Simulation summary

Sn4Cu3CaO12 [Im-3, No. 204] | r2SCAN+U, Reuss's bound at 300 K | KR (300 K, r2SCAN+U) 193.8 GPa
Ca2MnTiO6 [P21/c] | r2SCAN+U, Reuss's bound at 300 K | KR (300 K, r2SCAN+U) 185.4 GPa
Mn2PbO6 [P-31m, No. 162] | r2SCAN+U, Reuss's bound at 300 K | KR (300 K, r2SCAN+U) 172.8 GPa
Na4ZnO3 [Cc] | r2SCAN+U, Reuss's bound at 300 K | KR (300 K, r2SCAN+U) 47.7 GPa